First-principles data

With DFT-PBEsol, we obtain for Ba₂Cu₄Zn₃Ga (P4̄m2) a volume of 19.6 Å³ per atom.
Calculations on Ba₃SrGe₂O₆ (P3̄m1) ((101̄0) biaxial strain, ε = -1%) with rMS-RPBEl yield a hole mass (harmonic mean over directions) of 1.099 m_e.